r2SCAN meta-GGA run on AgNbO3 (space group R-3) finished: E above hull = 11 meV/atom, crystal binding energy relative to isolated atoms = 5.65 eV/atom, theoretical density = 6.12 g/cm³; vs expt.: AgNbO3 (perovskite type): density 6.782 g/cm³ (X-ray cell volume)
r2SCAN meta-GGA run on Sn4RuNiCa2 (space group Amm2) finished: tin 5p occupation number per atom = 3.0, Sn 5p-band center vs. E_F (occupied states) = -3.07 eV